a-InGaO (In:Ga = 1:5), Ga atom (neighbours O at 1.91, 1.93, 2.00 and 2.10 Å; H at 1.57 Å; nearest metal Ga at 3.09 Å; 1.57 Å from the defect) at an O vacancy holding one H (charge -1; as H on metal; the missing O was bonded to 1 In and 2 Ga; nearest metals Ga at 1.9 Å, In at 2.0 Å, Ga at 2.4 Å, Ga at 3.4 Å and Ga at 3.6 Å) / r²SCAN ΔSCF (remark: not checked against measurements; a learned potential made the glass; metals trap two of the electrons, and in HSE06 such forms are almost never as stable as charge +1; without the cell's charged background, about 0.2 eV higher per unit of positive charge) / Ga 2p core-level shift (CLS) from the mean Ga binding energy in the pristine film: -0.14 eV
non-crystalline InGaZnO4 formed by cooling at 3 kelvin per picosecond, O atom (bonded to 1 In, 2 Ga and 1 Zn; 2.99 Å from the defect) at an O vacancy holding one H (charge -1; as H on metal; the missing O was bonded to 3 In; nearest metals In at 1.9 Å, In at 1.9 Å, In at 2.0 Å, Zn at 2.9 Å and Ga at 3.5 Å) / LAK on r²SCAN geometries (remark: such values missed their lab check; a learned potential made the glass; metals trap two of the electrons, and in HSE06 such forms are almost never as stable as charge +1; includes a lasting rearrangement of the glass) / oxygen-17 quadrupolar coupling C_Q: -2.06 MHz
the gas-phase dissociative ionization e⁻ + SiF3(NHMe) → SiF3⁺ + NHMe + 2 e⁻ / CCSD(T)//ωB97X-D3(BJ) (remark: not checked against measurements) / thermodynamic threshold energy at 0 K: 13.93 eV
Si(111) with a single hydrogen atom chemisorbed on each first-layer silicon atom, etch step (*Si)Si(OH)3 → *Si(OH) + Si(OH)2(g) (Si(OH)2 leaving), supercell cross-section 1.15 nm² / r²SCAN+rVV10 (remark: the saddle covers only part of the step) / dipole change Δμ per cell along the outward surface normal (TS minus starting surface): 0.15 e Å / Hirshfeld charge at the saddle point on the O atom taking part in the reaction: -0.19 e
SiC (P63mc), Sb on Si's site at the stacking fault (4,1) on (0001), 4H polytype, Zhdanov numbers counted towards the Si face, charge +1, relative to its hexagonal site in the bulk on the polar fault's lower-energy side / PBEsol on rescaled r²SCAN geometries (VASP) (remark: not checked against measurements; uncertain by about 0.005 eV from the potential step across the fault) / relative energy of the site with local cubic stacking 0.3 Å from the fault midplane on the cation-face side: 0.116 eV / relative energy of the site in a cubic-stacked layer 2.2 Å from the fault centre towards the anion-terminated face: 0.047 eV / relative energy of the site in a cubic-stacked layer 4.7 Å from the fault centre towards the anion-terminated face: 0.021 eV
a-In–Ga–Zn–O with cation ratio In:Ga:Zn = 1:3:6, O atom (bonded to 4 Zn; 3.65 Å from the defect) at an O vacancy holding one H (charge -1; as H on metal; the missing O was bonded to 1 Ga and 3 Zn; nearest metals Ga at 1.8 Å, Zn at 1.9 Å, Zn at 2.2 Å, Zn at 2.6 Å and Zn at 3.3 Å) / r2SCAN meta-GGA (remark: not checked against measurements; a learned potential made the glass; metals trap two of the electrons, and in HSE06 such forms are almost never as stable as charge +1; without the cell's charged background, about 0.2 eV higher per unit of positive charge; with the core hole its sign may differ) / initial-state O 1s core-level binding energy shift relative to the O average in the defect-free film: -0.05 eV / initial-state contribution to the O 1s binding energy shift, referenced to the same atom with no defect present: 0.16 eV
O out-diffusion at the Al/Sc-terminated Al3Sc(111) surface, O coverage 10.3 atoms/nm² (9 per cell), most weakly bound atom moving from its most stable subsurface site (depth ≤ 2.15 Å) to its most stable surface site, the rest staying adsorbed / rev-vdW-DF2 (remark: not checked against measurements; the layer reconstructs the surface, and other reconstructions may be lower) / ZPE-uncorrected overall barrier: 1.75 eV / ZPE(TS) − ZPE(IS): -0.03 eV / prefactor of the rate constant at 300 °C: 8.1e+12 s⁻¹
Pbcn HfO2 (001) slab in vacuum (6 cation layers), 4.9 x 5.7 x 5.2 Å reference cell for hkl, uncovered surfaces / r²SCAN+rVV10 (remark: not checked against measurements) / interlayer spacing between cation layers 1 and 2 (numbered from the surface, averaged over both faces): 2.560 angstrom / interlayer spacing between cation layers 2 and 3 (numbered from the surface, averaged over both faces): 2.629 angstrom / interlayer spacing between cation layers 3 and 4 (numbered from the surface, averaged over both faces): 2.581 angstrom
180° domain wall on (100) in ferroelectric orthorhombic Pca2_1 Hf0.5Zr0.5O2 with Y substituted for Hf at the wall, tetragonal pattern continued through the wall, zero offset of the polar layers, cation order of alternating c planes, one defect (q = -1) per 51 Å² of wall, located at (0, 0, 0) in the cell of the nonpolar parent / r²SCAN on r²SCAN+rVV10 geometries (remark: not checked against measurements; the two domains differ here, though by symmetry they shouldn't; the fixed cell favours places midway through a step; uncorrected for its images' field, which can attract the wall) / defect–wall interaction energy, with attraction counted as positive: -0.039 eV
elementary step CH3C(O)CHC(CH2)O* + O* → CH2C(O)CHC(CH2)O* + OH* on Rh(211) / rev-vdW-DF2 (remark: the barrier may be too low, as DFT didn't follow the whole path) / breaking C-H bond distance at the TS: 1.49 angstrom / r(H···O) of the newly forming bond in the transition structure: 1.15 angstrom / magnitude of the TS imaginary frequency with the slab atoms held fixed: 973 cm⁻¹ / net adsorbate charge at the transition state from Bader analysis: -1.29 e / zero-point energy correction to the forward activation energy: -0.13 eV
perovskite SrTiO3 with 1 substitutional In_Ti and 1 interstitial H in 4 formula units, lowest in energy of the arrangements tried, cell shape and volume relaxed, space group P1 / DFT (PBEsol) (remark: not checked against measurements) / lowest zone-center optical phonon frequency of the 21-atom cell without LO-TO splitting: 49 cm⁻¹ / highest optical phonon frequency at q = 0 (21-atom cell, no non-analytical correction): 2545 cm⁻¹
complexation equilibrium [Cu(H2O)6]²⁺ + HO2⁻ ⇌ [Cu(HO2)(H2O)4]⁺ + 2 H2O in water, ligand, in any protonation state: peroxide / ωB97M-V/C-PCM//B3LYP-D4 with no outer waters (remark: the same calculation in ωB97M-V/SMD missed its lab check) / log stability constant (log₁₀ K) at 25 °C: 22.4
gaseous PdF3, name: palladium trifluoride / binary-encounter-Bethe (BEB) theory on Hartree-Fock orbitals with an ωB97M-V threshold (remark: not checked against measurements; its ionization threshold is unsure; Hartree-Fock's electronic state may differ from DFT's) / total electron-impact ionization cross section Q_ion(15 eV): 0.0493 Å² / total electron-impact ionization cross section Q_ion(20 eV): 0.737 Å² / total electron-impact ionization cross section Q_ion(30 eV): 2.80 Å² / total electron-impact ionization cross section Q_ion(50 eV): 5.14 Å² / total electron-impact ionization cross section Q_ion(70 eV): 6.17 Å² / total electron-impact ionization cross section Q_ion(100 eV): 6.73 Å²
the gas-phase dissociative electron attachment e⁻ + SiHMeCl → SiHMe + Cl⁻ / PBE0-D3(BJ)//ωB97X-D3(BJ) (remark: not checked against measurements) / thermodynamic threshold energy at 0 K: 0.42 eV
a-Si3N4 with an areal density of 4.3 per nm² for NH2 and 4.3 per nm² for NH, butanethiol adsorbed, simulation cell cross-section 1.16 nm² / r²SCAN+rVV10 (remark: not checked against measurements; one patch of a glass that a learned potential made; the slab has a lower form) / E_ads of the molecule (negative = bound): -0.77 eV
rutile TiO2 codoped with 2 Al_Ti and 2 F_O per 8 f.u., lowest-energy arrangement identified, zero stress, space group Cm (No. 8), axes of the ideal rutile cell with a ≤ b / r²SCAN+rVV10 (remark: not checked against measurements) / unit-cell edge length a: 4.567 angstrom / b lattice parameter: 4.567 angstrom / c-axis lattice constant: 2.918 angstrom / volume per formula unit: 30.41 Å³ / maximum deviation of the cell angles from 90°: 1.8 °
Ru–CH3C(O)CHC(CH2)O bond cleavage in adsorbed Ru(CH3C(O)CHC(CH2)O) on Ru(10-11), with both fragments staying adsorbed / RPBE//rev-vdW-DF2 / activation energy (Ea) relative to the adsorbed reactant state: 0.80 eV
amorphous SiO2 with 4.1 OH per nm², etch step (*O)SiF3 + PF5(g) → *OPF4 + SiF4(g) (PF5 breaking the last Si-O back bond; once the site has reacted with 2 HF), at the Si that starts bonded to F at 1.56, F at 1.57, F at 1.57 and O at 1.60 Å, whose 1.60 Å bond breaks, 1.45 nm² cell / HSE06-D3(BJ)//r²SCAN+rVV10 (remark: not checked against measurements; one patch of a glass that a learned potential made; one site of one small amorphous model; the surface is metastable, as it has a lower form) / binding energy of the reactant to the surface (negative if bound): -0.35 eV / energy of the separated products relative to the separated reactants: 0.09 eV / net energy change from separated reactants to separated products at the best site located: -0.14 eV / adsorbed product complex energy with respect to the isolated reactants: -0.14 eV
gaseous triethylamine (NEt3), C atom (bonded to 2 H, N and C; one of 3 alike), isolated molecule / PBEsol ΔSCF on r²SCAN+rVV10 geometries / C 1s photoelectron peak position on a vacuum-referenced binding-energy scale calibrated with one experimental line: 291.10 eV / carbon 1s core-electron binding energy shift (ΔCEBE) from C bonded to 4 H in gaseous CH4: 0.26 eV
H-transfer step from adsorbed N2H4 to the W(110) surface, N2H4* → NH2NH* + H* / harmonic transition-state theory on RPBE//rev-vdW-DF2 / log10(k1/s⁻¹), forward step, T = 200 °C: 8.4 / log10(k1/s⁻¹), forward step, T = 300 °C: 9.3 / log10(k1/s⁻¹), forward step, T = 400 °C: 9.9 / log10 of the reverse rate coefficient in s⁻¹ per surface site at 300 °C, for unit coverages of the reacting species: -2.1 / log10 of the fraction of gas-phase collisions with the surface that lead to reaction at 300 °C: -0.1
the gas-phase reaction Cu(iPr-amd) → Cu + iPr-amd, iPr-amd: N,N'-diisopropylacetamidinate / a collision-limit estimate on ωB97M-V//PBE0-D3(BJ) with Lindemann falloff (remark: not checked against measurements) / lg(k_upper / s⁻¹) at 300 °C, 100 Pa of N2: -7.6
ferroelectric LiNbO3 (R3c), Ru on Nb's site / DD-RSH-CAM (remark: a further charge may be stable) / most positive stable charge state: 3 e / minimum stable charge state: -3 e
Ta (Im-3m), free-standing 1.09 nm diameter [110] nanowire, 24 atoms per repeat, 300 K, current along the wire / PBEsol on rescaled r²SCAN geometries (remark: not checked against measurements; functionals differ widely on its moments) / ballistic conductance Gb: 12.1 G₀ / specific ballistic conductance Gb/A: 1.03 ×10¹⁵ S/m² / ballistic conductance per unit area relative to bulk: 0.574 / conductivity relative to bulk at the same constant relaxation time: 0.338
gas-phase reaction WF4 + H2 → WHF3 + HF / r²SCAN-D4//PBE0-D3(BJ) (remark: not checked against measurements) / ΔH_rxn at 298 K: 119.8 kJ mol⁻¹
Al_i in amorphous Ru80P20, initial guess: largest voids, structure relaxed, mean across sites / RPBE on r²SCAN geometries (remark: not checked against measurements; a learned potential made the glass; other atoms move most in some hops) / E_sol(TS) of the lowest-barrier hop, ref. bulk Al: 0.54 eV
bismuth cluster containing 4 atoms, supported on cobalt(0001), lowest-lying isomer found, unreacted with the support / r²SCAN+rVV10 (remark: this method missed its lab check; a larger cell may hold a lower, longer shape) / cluster binding energy per atom vs. separated adatoms on the surface (positive = bound): 0.13 eV / ΔE for detaching one adatom to infinite separation on the surface: 0.19 eV / E_bind per atom, free-atom reference (positive = stable): 3.71 eV / reaction energy for dissociation into adsorbed fragments of 2 and 2 atoms: 0.17 eV
clean platinum (111) surface, reaction [C2H3O2]* + MoCl5 → Cl* + [C2H3O2]MoCl4* at a full inhibitor layer of acetic acid (bound by AcOH → C2H3O2* + ½ H2; 7.2 per nm²), at a gas pressure of 10 Pa, in a 1.67 nm² simulation cell / transition-state theory on rev-vdW-DF2//r²SCAN+rVV10 (remark: not checked against measurements; a product has no bond to the surface, and might desorb; an unconfirmed saddle; each molecule is taken to wait as the bound ion; with estimated vibrations) / lg(k_rev/s⁻¹), T = 400 °C: -8.7
addition of H2O to [SiF3(OH)2]⁻ with loss of H⁺ to form [SiF3(OH)3]²⁻ in aqueous media / ωB97M-V/SMD//B3LYP-D4 with 12 explicit outer waters plus a DLPNO-CCSD(T) correction found without them (remark: the same calculation in ωB97M-V/SMD missed its lab check; the method's mean absolute error on like measurements is 1.9 log units) / −log Ka at 25 °C: 14.1
InGaZnO4 (R3m) with Sc on 25% of the Ga sites (3.1×10²¹ cm⁻³), crystal with Ga and Zn in separate layers, periodic array of neutral dopants, at the undoped r2SCAN lattice, no spin-orbit coupling / HSE06 on r²SCAN geometries (remark: not checked against measurements) / ΔE_VBM (doped minus undoped, host cores aligned): -0.007 eV / unfolded spectral weight of the valence band maximum: 98 % / VBM weight on Sc: 0.6 % / shift of the conduction band minimum on doping, referenced to the host atomic cores: 0.237 eV / CBM spectral weight: 93 % / scandium character of the conduction band edge: 1.6 %
a-In–Ga–Zn–O with cation ratio In:Ga:Zn = 4:1:1, In atom (bonded to 7 O; to 6 O without the defect; 2.88 Å from the defect) at interstitial H (charge -1; as a hydroxyl; nearest metals In at 2.4 Å, In at 2.5 Å, In at 2.8 Å, In at 2.9 Å and In at 2.9 Å) / r2SCAN meta-GGA (remark: such values missed their lab check, which had only other elements; a learned potential made the glass; it may ionize in a larger cell; metals trap two of the electrons, and in HSE06 such forms are almost never as stable as charge +1; includes a lasting rearrangement of the glass) / ¹¹⁵In NMR quadrupolar coupling parameter C_Q: 204 MHz / quadrupole asymmetry parameter η: 0.73
Cu4 adsorbed on clean wurtzite ZnO(10-10), no chemical reaction with the support / DFT (PBEsol) (remark: the same calculation in r2SCAN+rVV10 missed its lab check; the flat form isn't level) / energy of the heaped or upright form less the flat-lying form: 0.49 eV
Si(001) with an overlayer of SiO2, Si atom (bonded to 3 O at 1.61 to 1.62 Å and 1 Si at 2.32 Å; 1.4 Å from the defect's centre; 5.1 Å into the amorphous SiO2 from the interface) at an O vacancy (charge 0; 5.3 Å into the amorphous SiO2 from the interface) in a stack / r²SCAN ΔSCF on HSE06 geometries (remark: atoms' shifts narrowly missed their lab check; one small model of the interface; the frozen core made Si's shifts 12% too large in test molecules; includes this model's interface dipole) / Si 2p core-level shift relative to the mean binding energy inside defect-free Si: 3.34 eV